Calculated properties

## bare W(110) slab, reaction Hf(NMe2)4 → Hf(NMe2)3* + NMe2* (Hf(NMe2)4 = tetrakis(dimethylamido)hafnium) at a full inhibitor layer of butylsilane (bound by SiH3(nBu) → SiC4H11* + ½ H2; 4.7 per nm²), 1.48 nm² cell, gas at 10 Pa
transition-state theory on optB88-vdW//r2SCAN+rVV10 results
remark: not checked against measurements; from a constrained structure, not a true saddle; the final products' energy is unknown; with estimated vibrations
log10(r_net / s⁻¹) per site at 150 °C, competing reactions neglected: -71.0
log10(r_net / s⁻¹) per site at 250 °C, competing reactions neglected: -58.8
log10(r_net / s⁻¹) per site at 350 °C, competing reactions neglected: -50.5

## hydroxylated m-HfO2(-111) (2.3 terminal OH/nm², 2.3 bridging OH/nm²), reaction HfCp(NMe2)3 → Hf(C5H5)(NMe2)2* + NMe2* (HfCp(NMe2)3 = (cyclopentadienyl)tris(dimethylamido)hafnium), 1.31 nm² cell, gas at 10 Pa
transition-state theory on optB88-vdW//r2SCAN+rVV10 results
remark: r2SCAN+rVV10 missed its lab check on sticking probabilities; the product can fall back, so it assumes a further step that takes 1 s; with estimated vibrations
log10(r_net / s⁻¹) per site at 150 °C, competing reactions neglected: 4.1
log10(r_net / s⁻¹) per site at 250 °C, competing reactions neglected: 2.7
log10(r_net / s⁻¹) per site at 350 °C, competing reactions neglected: -0.5
log10(r_net / s⁻¹) per site at 450 °C, competing reactions neglected: -3.0

## Mo(110), with half a layer of O in threefold hollows (2×1), reaction MoO2Cl2 → MoO2Cl* + Cl* at a full inhibitor layer of aniline (bound by aniline → C6H6N* + ½ H2; 3.9 per nm²), less one molecule per cell,, 1.82 nm² cell
optB88-vdW//r2SCAN+rVV10 results
remark: not checked against measurements; a higher saddle may lie on the way; the inhibitors move aside, over an unknown barrier
apparent barrier (transition state vs. separated reactants): -0.31 eV
activation energy from the adsorbed state: 1.53 eV
transition-state destabilization by the inhibitor (positive if raised), inhibited minus uninhibited surface at their respective best sites: 1.43 eV

## Co native oxide surface model: wurtzite CoO(0001), 5.7 OH/nm², all bridging, reaction Ru(EtCp)2 → C14H17Ru* + H* (by C-H scission, and then H2O leaves to the gas; Ru(EtCp)2 = bis(ethylcyclopentadienyl)ruthenium) at a full inhibitor layer of 3-hexyne (bound by hexyne + H* → C6H11*; 2.8 per nm²), 1.40 nm² cell
optB88-vdW//r2SCAN+rVV10 results
remark: not checked against measurements; this method nearly closes the oxide's gap
E(adsorbed products) − E(separated reactants): 1.14 eV
overall reaction energy, separated reactants to separated products: 1.63 eV

## bare Cu(111), bis(diethylamino)silane adsorbed on a full inhibitor layer of butanethiol (bound by BuSH → C4H9S* + ½ H2; 6.1 per nm²), less one molecule per cell,, 1.48 nm² cell, gas at 10 Pa
transition-state theory on rev-vdW-DF2//r2SCAN+rVV10 results
remark: not checked against measurements; with estimated vibrations
log10(equilibrium coverage) of the molecularly adsorbed species at 250 °C, as a fraction of sites and with reactions neglected: -10.2

## amorphous Al2O3 film surface with an areal OH density of 7.2/nm², diethylzinc adsorbed on a full inhibitor layer of (dimethylamino)trimethylsilane (bound by SiMe3(NMe2) + H* → SiC3H9* + C2H7N; 2.7 per nm²), 1.11 nm² cell
r2SCAN+rVV10 results
remark: one patch of a glass that a learned potential made; the slab has a lower form
closest Zn···H contact, Zn of the molecule to H of an inhibitor: 2.69 Å
vertical position of the precursor's Zn atom relative to the topmost non-hydrogen atom of the unperturbed layer, positive above: -0.3 Å
q_Bader of the adsorbed molecule: 0.01 e

## amorphous Ta2O5 at 4.7 OH·nm⁻² bearing the O-Ru(EtCp)* species left when Ru(EtCp)(NC4H4) reacts with O-H* and loses its pyrrolyl ligand as pyrrole, reaction Ru(EtCp)* + H2 → RuH(EtCp)* + H* (with that H on an atom that held the fragment), 1.27 nm² cell, gas at 10 Pa
transition-state theory on HSE06-D3(BJ)//r2SCAN+rVV10 results
remark: not checked against measurements; one patch of a glass that a learned potential made; the product can fall back, so it assumes a further step that takes 1 s; the slab has a lower form; with estimated vibrations
log10(r_net / s⁻¹) per site at 150 °C, competing reactions neglected: -18.4
log10(r_net / s⁻¹) per site at 250 °C, competing reactions neglected: -17.1
log10(r_net / s⁻¹) per site at 350 °C, competing reactions neglected: -16.2
log10(r_net / s⁻¹) per site at 450 °C, competing reactions neglected: -15.6

## bare TiN(100) surface, hydridodimethylaluminium adsorbed on a full inhibitor layer of aniline (bound by aniline → C6H6N* + ½ H2; 4.5 per nm²), less one molecule per cell,, 1.78 nm² cell
optB88-vdW//r2SCAN+rVV10 results
remark: not checked against measurements
E_ads of the molecule (negative = bound): -1.83 eV

## amorphous SiO2 film surface with an areal OH density of 4.1/nm², reaction O-[C3H9Si]* + TiI4 → O-TiI3* + [C3H9Si]I at a full inhibitor layer of (dimethylamino)trimethylsilane (bound by SiMe3(NMe2) + H* → SiC3H9* + C2H7N; 2.8 per nm²), 1.45 nm² cell, gas at 10 Pa
transition-state theory on r2SCAN+rVV10 results
remark: not checked against measurements; one patch of a glass that a learned potential made; the slab has a lower form; with estimated vibrations
log10(r_net / s⁻¹) per site at 250 °C, competing reactions neglected: -21.5
log10(r_net / s⁻¹) per site at 400 °C, competing reactions neglected: -17.2
log10(r_net / s⁻¹) per site at 550 °C, competing reactions neglected: -14.4

## bare Ru(0001) slab, reaction [C5H6O2]H* + CoCp2 → [C5H6O2]Co(C5H5)* + CpH (CoCp2 = bis(cyclopentadienyl)cobalt) at a full inhibitor layer of acetylacetone (enol) (bound by Hacac → C5H7O2* + ½ H2; 2.5 per nm²), less one molecule per cell,, 1.57 nm² cell, gas at 10 Pa
transition-state theory on rev-vdW-DF2//r2SCAN+rVV10 results
remark: not checked against measurements; a structure isn't fully relaxed; from a constrained structure, not a true saddle; with estimated vibrations
log10(k/s⁻¹) from the adsorbed state at 250 °C: -14.4

## a-Si3N4 with 4.3 NH2/nm² and 4.3 NH/nm², HfCl4 adsorbed on a full inhibitor layer of pinacolborane (bound by HBpin + H* → BC6H12O2* + H2; 1.7 per nm²), 1.16 nm² cell
transition-state theory on optB88-vdW//r2SCAN+rVV10 results
remark: not checked against measurements; one patch of a glass that a learned potential made; the slab has a lower form; with estimated vibrations
Ea(molecular desorption, 250 °C) in the Arrhenius rate law: 1.64 eV
log10 k_des (k_des in s⁻¹) for desorption of the intact molecule at 150 °C: -1.2
log10 k_des (k_des in s⁻¹) for desorption of the intact molecule at 250 °C: 2.5
log10 k_des (k_des in s⁻¹) for desorption of the intact molecule at 350 °C: 5.1

## native oxide of molybdenum, modeled as amorphous MoO3 with 4.1 OH per nm², MoCl5 adsorbed on a full inhibitor layer of (dimethylamino)trimethylsilane (bound by SiMe3(NMe2) + H* → SiC3H9* + C2H7N; 2.7 per nm²), 1.46 nm² cell, gas at 10 Pa
transition-state theory on r2SCAN+rVV10 results
remark: not checked against measurements; a surface atom is drawn up, over an unknown barrier; one patch of a glass that a learned potential made; with estimated vibrations
log10(equilibrium coverage) of the molecularly adsorbed species at 400 °C, as a fraction of sites and with reactions neglected: -9.1